DFT results

Within PBEsol, rhombohedral LuGaB2O6 in R-3 is found to have a calculated band gap of 4.81 eV.
Within TASK, cubic tungstia in Pm-3m (+3.6% biaxial strain parallel to (111)) is found to have a calculated direct band gap of 2.128 eV. Experimentally, unstrained WO3 (P21/c) has a smallest direct gap of 3.5 eV (direct optical gap, photoelectrochemical).
MoWTe4 in Pmm2 was studied in rev-vdW-DF2, where its V/N equals 29.1 Å^3/atom.
CoPt in Pmma was studied in HSE06 (remark: doubtful: the run may have ended in a false, metastable or unconverged electronic or spin state), where its lowest zone-center optical phonon frequency (negative if imaginary) equals -213.8 cm-1.